crystal & case & functional & remark & log10 of the net rate per site in s⁻¹, ignoring competing reactions (150 °C) & log10 of the net rate per site in s⁻¹, ignoring competing reactions (250 °C) & log10 of the net rate per site in s⁻¹, ignoring competing reactions (350 °C) \\
\hline
non-crystalline SiO₂ with 4.1 surface OH groups per square nanometer & reaction [C2H3O2]* + Mo(PhEt)2 → [C2H3O2]Mo(PhEt)* + PhEt (Mo(PhEt)2 = bis(ethylbenzene)molybdenum) at a full inhibitor layer of acetic acid (bound by AcOH + OH* → C2H3O2* + H2O; 3.4 per nm²), less one molecule per cell,, 1.45 nm² supercell, gas pressure 10 Pa & transition-state theory on optB88-vdW//r²SCAN+rVV10 & not checked against measurements; a structure isn't fully relaxed; from a constrained structure, not a true saddle; one patch of a glass that a learned potential made; the constraint may raise the top; the products lie above the transition state; the separated products may be too high; the slab has a lower form; with estimated vibrations & -11.5 & -8.7 & -7.3 \\